Computed values

| formula | symmetry | case | method | surface energy [J/m^2] |
|---|---|---|---|---|
| BaAg4Te3(102) | P4/mmm | terminated by Ag over AgTe | r2SCAN+rVV10 | 0.34 |
| Sc4SeS2(0001) | R-3m | terminated by a half-occupied layer of Se over Sc | r2SCAN | 1.16 |
| YPd(010) | Cmcm | terminated by Y over Pd | r2SCAN | 1.04 |
| YAuGe | P63mc | (10-10) surface, ending in AuGe over 2 Y | r2SCAN | 1.50 |